When ruarsite (RuAsS) [P21/c] is calculated with DFT-PBEsol, the mean bond length between the Ru site and its 7 nearest neighbours is 2.447 Å.